Calculated properties

r2SCAN meta-GGA gives Mo2IrB2 (space group P4/mbm) a crystal density of 11.99 g/cm3, a formation energy ΔEcp relative to the most competing phases of 57 meV atom⁻¹, a cohesive energy per atom of 6.57 eV atom⁻¹ and an electronic DOS g(EF) of 0.37 per eV per atom.

optB86b-vdW gives Au1 P1 Si1 (space group P-6m2, #187) a crystal density of 6.98 g/cm3.